Calculated properties

Y4O3I4 (Pmm2)
functional: rev-vdW-DF2
ΔH_f: -2.5 eV per atom

monoclinic AlMg₃Te₄ (P2/m, no. 10)
functional: r²SCAN
ΔH_f: -0.8 eV per atom

cubic CrTa₃C₄ (Pm-3m, no. 221)
functional: GGA-PBEsol
ΔH_f: -0.4 eV per atom

rhombohedral PtLi (R-3m, no. 166)
functional: r²SCAN
ΔH_f: -0.6 eV per atom

tetragonal Ba₂₄Co₇O₄₀N (P-4m2, no. 115)
functional: r2SCAN+U
ΔH_f: -2.4 eV per atom

PtZn15Sn8Si8P32 (P-4)
functional: r²SCAN
ΔH_f: -0.3 eV per atom

tetragonal Pt₂Ge (I4/mmm, no. 139)
functional: r²SCAN
ΔH_f: -0.4 eV per atom

Heusler GaTaRu₂ (Fm-3m, no. 225)
functional: r2SCAN+rVV10
ΔH_f: -0.7 eV per atom

rhombohedral NbTe₂ (R-3c, no. 167)
functional: r2SCAN+D4
ΔH_f: -0.5 eV per atom

monoclinic GaTeI (P2₁/c, no. 14)
functional: r²SCAN
ΔH_f: -0.5 eV per atom

triclinic MoHf₃O₉ (P-1, no. 2)
functional: r²SCAN
ΔH_f: -3.2 eV per atom

trigonal CuBaLiF₆ (P312, no. 149)
functional: r2SCAN+U
ΔH_f: -2.9 eV per atom

LiGa3Al2Te2Se6 (C2)
functional: r2SCAN+rVV10
ΔH_f: -0.8 eV per atom

In2WO6 (P42/mnm)
functional: LDA
ΔH_f: -2.1 eV per atom

AgMg2GaSe4 (I-42m)
functional: HSEsol
ΔH_f: -1.0 eV per atom

trigonal Ta₂Zr₃Li₂C₄N₂ (P-3m1, no. 164)
functional: r²SCAN
ΔH_f: -0.9 eV per atom

orthorhombic MgHo₂GeO₆ (Pmc2₁, no. 26)
functional: HSE06
ΔH_f: -3.0 eV per atom

Ca9Bi2Te6 (Cmc21)
functional: r2SCAN+rVV10
ΔH_f: -1.6 eV per atom

Mn4Ir6Ga3 (I4/mmm)
functional: r²SCAN
ΔH_f: -0.4 eV per atom

monoclinic Sr₃LaC₂N₄F₅ (Cm, no. 8)
functional: HSE06
ΔH_f: -2.4 eV per atom

orthorhombic ordered In₀.₂₅Al₀.₇₅Sb (Pmn2₁, no. 31)
functional: r2SCAN+rVV10
ΔH_f: -0.2 eV per atom

triclinic N₆H₂₄Tl₃Mg₈RuF₂₇ (P1, no. 1)
functional: HSE06
ΔH_f: -2.0 eV per atom

AgScW2O8 (C2/c)
functional: r²SCAN
ΔH_f: -2.4 eV per atom

cubic GaSi₂₃ (Pm-3n, no. 223)
functional: r²SCAN
ΔH_f: 0.1 eV per atom